Simulation summary

Calculations on tetragonal intermetallic Nb2CrRh in #123 with LAK yield a density of states within about 0.4 eV of the Fermi level of 0.725 states/eV per atom.

Calculations on tetragonal intermetallic Sc4Hf2TlIn in #123 (superlattice with a 3 + 3 repeat) with PBEsol yield a density of states within about 0.4 eV of the Fermi level of 0.996 states/eV per atom.

Calculations on MoS2 in R-3m with r2SCAN+D3(BJ) yield a density of states within about 0.4 eV of the Fermi level of 0.437 states/eV per atom.

With SCAN, we obtain for Nb4PdIn in Cmmm a density of states within about 0.4 eV of the Fermi level of 0.679 states/eV per atom.

Calculations on tetragonal Cu2GeP2SiZr2 in #115 (superlattice with a 1 + 1 repeat) with PBEsol yield a density of states within about 0.4 eV of the Fermi level of 0.187 states/eV per atom.

Calculations on Ge2SnPbC2 in Imm2 (1 + 1 superlattice) with MS-B86bl (remark: doubtful: the cells may differ in a second way, such as a distortion that only some of them made, so their differences needn't come from the stated change) yield a density of states within about 0.4 eV of the Fermi level of 0.260 states/eV per atom.

Calculations on orthorhombic AlGaNiPt2Ti in #25 (superlattice with a 2 + 2 repeat) with HSE06 yield a density of states within about 0.4 eV of the Fermi level of 0.491 states/eV per atom.

Calculations on rhombohedral intermetallic V3Mo3Sn2 in #148 (superlattice with a 2 + 2 repeat) with r2SCAN yield a density of states within about 0.4 eV of the Fermi level of 0.546 states/eV per atom.